First-principles data

According to r²SCAN, Ta3VO8 [I-42m] has an energy of formation of -2.7 eV/atom.
At the GGA-PBEsol level, RuPt6Ag3 [P3m1] shows an energy of formation of 0.0 eV/atom.
At the PET-OMat-S (machine-learned potential) level, ScTa6Nb2 [P-3m1] shows a shear modulus (Hill average) of 39.49 GPa, a Young's modulus (Hill average) of 109.2 GPa, an elastic constant C11 of 211.8 GPa, an elastic constant C12 of 140.6 GPa, an elastic constant C13 of 121.6 GPa and an elastic constant C33 of 201.7 GPa.
At the HSE06 level, Pb2Sn2Se3Te [P4mm] shows a calculated band gap of 0.7 eV.
According to rSCAN, Co3Ni [P-6m2] (+1% biaxial strain in the (0001) plane, other dimensions held) has a density of states within about 0.2 eV of the Fermi level of 0.782 states/eV per atom, a mean Fermi velocity of 3.640 10⁵ m/s, a spin polarisation near the Fermi level of -67.29 %, a largest spin moment on one atom of 1.826 μB, an energy relative to the unstrained cell of 3.522 meV/atom and a mean in-plane stress, positive in tension of 5.194 GPa.
At the r²SCAN level, Zr8Rh2FeNi [P4212] (-1.5% biaxial strain in the (001) plane) shows a calculated band gap of 0.0 eV.
At the PET-OMat-S (machine-learned potential) level, RuPd3Ir2Si3 [Ima2] shows an energy of formation of -0.5 eV/atom.
According to GGA-PBEsol, TaNb6 [I4/mmm] has a density of states within about 0.2 eV of the Fermi level of 1.494 states/eV per atom.
At the MACE-MPA-0 (machine-learned potential) level, CsNbCl3 [P6_3/mmc] (remark: doubtful: it relaxed to a cell whose proportions differ from the given one's by over 8%) shows an elastic constant C44 of 6.90 GPa, a Poisson's ratio (Hill average) of 0.304, a longitudinal speed of sound in a polycrystal of 2.464 km/s, a transverse speed of sound in a polycrystal of 1.308 km/s and an elastic Debye temperature of 142.1 K.
At the GGA-PBEsol level, Nb2TaMo [Fm-3m] (in the Nb2WMo lattice) shows a mean distance to the nearest neighbour of 2.771 Å and a mean distance from the Ta site to its 8 nearest neighbours of 2.771 Å.
According to GGA-PBEsol, CoCu2Ti4 [R-3m] (on the lattice of CoCu2Al4) has a mean distance to the nearest neighbour of 2.538 Å and a mean distance from the Ti site to its 12 nearest neighbours of 2.671 Å.
According to LDA, TaTiNbMo3 [P2_1/m] (remark: doubtful: it includes the strain energy of another functional's geometry) has an energy relative to the P2/m order of -1.991 meV/atom.
According to MACE-MPA-0 (machine-learned potential), Sr3Ru2S7 [I4/mmm] has a shear modulus (Hill average) of 17.31 GPa, a Young's modulus (Hill average) of 47.70 GPa, an elastic constant C11 of 89.44 GPa, an elastic constant C12 of 67.10 GPa, an elastic constant C13 of 43.72 GPa and an elastic constant C33 of 98.77 GPa.
At the HSE06 level, In7PAs4Sb2 [R3m] shows an energy of formation of -0.3 eV/atom.
At the HSE06 level, SrCaPd2In4Si2 [C2] shows a volume of 22 Å³/atom.
At the GGA-PBEsol level, LiBSe2 [I-42d] shows a volume of 17 Å³/atom.